At the GGA-PBE level, ordered Si0.5Sn0.5 [P63mc, no. 186] (-1% uniaxial strain along [1-100]) shows a minimum optical phonon frequency ω_min at the Γ point (imaginary modes negative) of 48.55 cm^-1. At the PET-OMAD-S (machine-learned potential) level, W2MoS9 [Cmmm, no. 65] shows a minimum optical phonon frequency ω_min at the Γ point (imaginary modes negative) of -125.4 cm^-1. At the MACE-MPA-0 (machine-learned potential) level, IrPt [R-3m] shows a minimum optical phonon frequency ω_min at the Γ point (imaginary modes negative) of 88.31 cm^-1. According to Stillinger-Weber (force field), ordered CdS0.25Se0.25Te0.5 [Pm, no. 6] (+3% biaxial strain in the (001) plane, other dimensions held) has a minimum optical phonon frequency ω_min at the Γ point (imaginary modes negative) of 58.56 cm^-1. According to PET-OMat-S (machine-learned potential), VWO5 [Amm2, no. 38] has a minimum optical phonon frequency ω_min at the Γ point (imaginary modes negative) of -435.1 cm^-1. At the GGA-PBE level, K3Cl2Br [P-6m2, no. 187] (on the lattice of Rb3Cl2Br) shows a minimum optical phonon frequency ω_min at the Γ point (imaginary modes negative) of 31.60 cm^-1 and a direction-averaged optical dielectric constant of 2.231. According to PBE+D3(BJ), LiBiO2 [P4mm, no. 99] (+3% biaxial strain in the (100) plane) has a minimum optical phonon frequency ω_min at the Γ point (imaginary modes negative) of 210.5 cm^-1, a direction-averaged optical dielectric constant of 6.300 and a zero-frequency electronic refractive index (directional average) of 2.510. According to GGA-PBEsol, Th2In [I4/mcm, no. 140] has a minimum optical phonon frequency ω_min at the Γ point (imaginary modes negative) of 61.47 cm^-1.